Computed values

| Compound | Space group | System | Theory | Remark | ΔE_sub [eV] |
|---|---|---|---|---|---|
| Na2LaBiTe4 | P2/m | Sr substituting for La, 1 in 4 | HSE06 | doubtful: it includes the strain energy of another functional's geometry | 1.92 |
| Sc7P3 | P63mc | W substituting for Sc (site 1 of 3), 1 in 28 | r2SCAN+SOC | - | 1.05 |
| K2B2ZrO6 | R-3m, #166 | Sr_K, 1 out of 8 | r2SCAN | - | 0.17 |
| CuSbS2 | P-1, #2 | Ni_Cu (2-fold site), 1 out of 8 | SevenNet-l3i5 (machine-learned potential) | - | -0.43 |
| Nb3S4 | P63/m, #176 | Mo_Nb, 1 out of 12 | TM | doubtful: it includes the strain energy of another functional's geometry | 0.92 |
| SnTe2 | P63mc | S substituting for Te (site 1 of 2), 1 in 16 | optB88-vdW | doubtful: it relaxed to a cell whose proportions differ from the given one's by over 8% | -0.25 |
| Au5In3 | Cmcm, #63 | Pb_In (7-fold site), 1 out of 12 | r2SCAN | doubtful: it includes the strain energy of another functional's geometry | 0.32 |
| V2CuAl | P4/mmm | Ag substituting for Cu, 1 in 8 | HSE06 | - | 0.86 |